Computed values

| Formula | Space group | Case | Theory | Shortest O-Ru interatomic distance [Å] |
|---|---|---|---|---|
| Ru | P6_3/mmc | W_Ru + O_i defect complex, 3.14 Å pair in a 96-site cell, 2 host atoms common to both first shells, O–Ru coordination number 4 | DFT-r2SCAN | 1.88 |